DFT results

With scalar-relativistic ωB97M-V, we obtain for a single gas-phase pair of neutral Mg and Br atoms (lowest state found, classical two-body scattering using the repulsive portion of V(R), COM collision energy) (remark: not checked against measurements) a diffusion cross section at 100 eV of 3.36 Å².
With RPBE on r2SCAN+rVV10 geometries, we obtain for an MFM capacitor at 0 V (ferroelectric: tetragonal P4mm BaTiO3 (001), both electrodes: Ag (001)) (17 cation planes thick, ending in BaO, fcc Ag strained to fit the film, abrupt single-domain model) (remark: not checked against measurements; sensitive to the k-mesh) an out-of-plane E-field in the film (negative if depolarizing) of -2.4 MV/cm.
Calculations on the reaction H3PO4 + Sb(OH)2(OSb(OH)2) → P(O)(OH)2(OSb(OH)2) + Sb(OH)3 in water (1 molar in pure water, molecules treated as undissociated, explicit solvent omitted) with r2SCAN-D4/SMD//B3LYP-D4 (remark: checked against only a few measurements) yield a reaction free energy at 25 °C of -27.1 kJ mol⁻¹.
With CCSD(T)//PBE0-D3(BJ), we obtain for the gas-phase reaction PbBr3 → PbBr2 + Br a bond dissociation enthalpy, ΔH_298 of 69.6 kJ mol⁻¹.
With G0W0@r2SCAN + r2SCAN relaxation energies, we obtain for Mg replacing Si (MgSi) in β-trisilicon tetranitride [P6_3/m, no. 176] (remark: the host's gap may be too narrow; not converged with the cell's size; not checked against measurements) a double acceptor level (-2/-1) above Ev of 1.59 eV.
Calculations on the removal of one surface atom as AlBr3(g) on hydroxylated α-Al2O3(0001) with 15.3 bridge-bonded OH per nm², in which 5.1 OH per nm² have been substituted by Br (periodic surface cell, 1.37 nm² in area) with rev-vdW-DF2//r2SCAN+rVV10 (remark: not checked against measurements; a rebuilt layer, which a real surface needn't reach; an upper bound) yield a removal energy at the easiest site found, with any ligands taken from the surface of 2.92 eV.
With transition-state theory on optB88-vdW//r2SCAN+rVV10, we obtain for the reaction [C6H6N]* + Hf(NMe2)4 → NMe2* + [C6H6N]Hf(NMe2)3 (Hf(NMe2)4 = tetrakis(dimethylamido)hafnium) at a full inhibitor layer of aniline (bound by aniline → C6H6N* + ½ H2; 4.3 per nm²) on clean (110)-oriented NiAl surface (0.92 nm² supercell, gas pressure 10 Pa) (remark: not checked against measurements; an inhibitor lifts off the surface, over an unknown barrier; from a constrained structure, not a true saddle; its electronic state is in doubt; with estimated vibrations) a log10[k(250 °C)/s⁻¹] for the adsorbed precursor state reacting of -35.9.
With r2SCAN+rVV10, we obtain for the removal of one surface atom as InF3(g) on fluorinated bixbyite In2O3(111), with 3.4 bridging F per nm², after adsorbing 1.1 HF per nm² (1.78 nm² cell) (remark: not checked against measurements; a rebuilt layer, which a real surface needn't reach; an upper bound) a removal energy at the easiest site found, with any ligands taken from the surface of 5.96 eV.
Calculations on CH3CH2CH2C/Ir(111) with rev-vdW-DF2 yield a shortest C–Ir bond length between adsorbate and surface of 2.03 Å and a longest intra-adsorbate C-C bond length of 1.54 Å.
Calculations on polar orthorhombic (Pca21) Hf0.5Zr0.5O2 with Si on 6.25% of the cation sites ((001)-oriented film at -2% epitaxial strain, biaxial, one Hf15Zr15Si2O64 special quasirandom structure, uniform switching in which polar layers become spacers and vice versa) with HSE06 on r2SCAN+rVV10 geometries (remark: not checked against measurements) yield a ferroelectric switching barrier of 28.0 meV per formula unit.
Calculations on an O atom (neighbours In at 2.10 Å (which has 5 O), In at 2.20 Å (6 O), In at 2.24 Å (6 O), In at 2.25 Å (6 O); 2.66 Å from the defect) at interstitial H (charge -1; as H on metal; nearest metals Zn at 1.7 Å, In at 2.3 Å, In at 2.4 Å, In at 2.5 Å and In at 3.0 Å) in a-InGaZnO (In:Ga:Zn = 4:1:1) with HSE06 ΔSCF on r2SCAN geometries (remark: not checked against measurements; a learned potential made the glass; usually not the lowest form at this charge; includes a lasting rearrangement of the glass; without the cell's charged background, about 0.2 eV higher per unit of positive charge) yield an EB(O 1s) − ⟨EB(O 1s, defect-free film)⟩ of 0.19 eV.
Calculations on Ru(O)H⁻(g) → RuO⁻(g) + H(g) with ωB97M-V//ωB97X-D3(BJ) (remark: not checked against measurements; a ground state's spin is unsure) yield a fragmentation energy at 0 K of 2.85 eV.
With r2SCAN-D4/SMD//B3LYP-D4, we obtain for the aqueous cleavage of the Si-Si bond of Si(SiH3)F2-SiH3 (a cluster model of silicon) by NH3 (3 further explicit waters, etchant at 1 mol/L, associative path) (remark: this method missed its lab check; the change with temperature is unreliable) a per-bond log10 TST rate (rate in s⁻¹) for 1 M etchant at T = 80 °C of -2.9.
Calculations on Ta(NtBu)(NEtMe)3 adsorbed on bare Cu(111) (molecular adsorbate, areal density 0.67 nm⁻²) with vdW-DF2 yield a shortest bond from adsorbate Ta to surface Cu of 3.12 Å.
With PBEsol, we obtain for monoclinic (P21/c) ZrO2 with Mg on 6.25% of the cation sites and compensating vacancies on 3.12% of the O sites (clamped to the polar phase's (001) plane at +2% biaxial strain, in its own lowest orientation, one quasi-random Zr30Mg2O62 cell) (remark: not checked against measurements) an average clamped static dielectric constant of 19.7, a low-frequency clamped dielectric constant normal to the film, long and twofold axes in-plane of 21.5, a tr(ε∞)/3 of 5.12, a lowest principal clamped static permittivity ε^S of 17.1, an intermediate principal value of the clamped static dielectric tensor of 20.3 and a highest principal static k value at fixed strain of 21.5.
Calculations on perovskite SrZrO3 ((001) film at +2% biaxial strain, space group Pnma) with HSE06 on r2SCAN+rVV10 geometries (remark: not checked against measurements) yield a calculated Eg of 5.24 eV.